NMe2Pr adsorbed on bare Cu(111) (non-dissociative adsorption, θ = 1.14 nm⁻²) was studied in r2SCAN+rVV10, where its closest bonding distance of adsorbate N to surface Cu equals 2.23 Å, its largest change in carbon-nitrogen bond length on adsorption equals 0.028 Å and its largest change in carbon-hydrogen bond length on adsorption equals 0.013 Å.